At the r2SCAN meta-GGA level, Hf2Ga3 in I4/mmm shows a formation energy per atom of -0.31 eV/atom.
At the r2SCAN0 level, Ga1 O3 Si1 in I4₁/a shows a formation energy per atom of -2.45 eV/atom.